First-principles data

Formula & Case & Theory & Remark & Infrared intensity (per cell, summed over both in-plane directions) [km/mol] \\
\hline
clean 2×1-reconstructed Si(001) surface & band of the rock of NH2 bonded to Si (one mode per cell) at the reacting site after the step NH3(g) → NH2* + H* (at the two atoms of one dimer (bare Si and bare Si)), 2.4 nm² cell & PBEsol & not checked against measurements; the product may have lower forms; rough, from few k-points & 260 \\
a-SiO2 with 4.1 surface OH sites per nm² & band of the torsion of OH bonded to Si (one mode per cell) at the reacting site before the step O-H* + SiMe3(NMe2) → O-SiMe2(NMe2)* + CH4, 1.5 nm² cell & PBEsol & not checked against measurements; one small patch, and a learned potential made the glass; less sure, as it couples to atoms that were held; rough, from few k-points & 6.9 \\